{"formula": "α-cristobalite SiO₂(101) surface with 4.9 single silanol groups/nm²", "case": "reaction Ga-O-H* + Ti(OMe)4 → Ga-O-Ti(OMe)3* + MeOH (next cycle's ligand exchange; following O-H* + GaMe3 → O-GaMe2* + CH4 and then O-GaMe2* + H2O → O-GaMe(OH)* + CH4 and then O-GaMe(OH)* + H2O → O-Ga(OH)2* + CH4; the grafted Ga is bonded to one O and one OH of the surface), cell area 1.63 nm²", "xc": "HSE06-D3(BJ)//r2SCAN+rVV10", "remark": "not checked against measurements; includes a rearrangement of the surface; other bonds change too; the reference surface relaxed to a lower form; the starting fragment isn't quite the equation's", "reactant adsorption energy (negative if bound) [eV]": -1.55}
{"formula": "Si(111) surface with each topmost Si atom bonded to one H atom", "case": "etch step (*Si)SiI3 + HF(g) → *SiH + SiI3F(g) (HF breaking the last Si-Si back bond), cell area 1.15 nm²", "xc": "HSE06-D3(BJ)//r2SCAN+rVV10 with a ωB97M-V cluster correction", "remark": "not checked against measurements", "reactant adsorption energy (negative if bound) [eV]": -0.18, "reaction energy from separated reactants to separated products [eV]": -0.64, "ΔE_rxn from isolated reactants to adsorbed products (before desorption) [eV]": -1.13, "energy required to desorb the volatile reaction product [eV]": 0.49}